DFT results

Within DFT-r2SCAN, SiTi (Fm-3m, cubic) ((001)-plane biaxial strain: -0.5%) is found to have a Fermi-level density of states of 0.214 states/eV per atom, an avg. Fermi velocity vF of 3.442 10⁵ m/s, a total energy per atom referenced to zero strain of 0.717 meV per atom and a mean in-plane stress σ∥ (positive = tensile) of -1.420 GPa.
Within DFT-r2SCAN, WSb2 (tungsten antimonide) (C2/m, monoclinic) (fixed NbSb2 cell) is found to have an electronic density of states near the Fermi level (within about 0.4 eV) of 0.473 states/eV per atom.
Within DFT-PBE, Al4P3Sb (Amm2, orthorhombic) is found to have a calculated density of 2.914 g/cc, an average distance from each atom to its closest neighbor of 2.423 Å, a lattice parameter a of 4.016 Å, a cell parameter along the b axis of 8.049 Å, a unit-cell edge length c of 11.38 Å and a mean distance d_avg of the 4 nearest atoms from the Sb site of 2.591 Å.
Within DFT-PBE, Ta7Fe6B2C6 (P6/m) is found to have a maximum site-projected spin moment of 0.780 Bohr magnetons.